Experimentally, K2O (cubic, Fm-3m) has a formation enthalpy of -363 kJ/mol. DFT (r2SCAN) gives K₂O (I4₁/amd) a formation energy of -1.1 eV atom⁻¹.
r2SCAN+rVV10 gives AcPdBi (F-43m) a theoretical bandgap energy of 0.0 eV.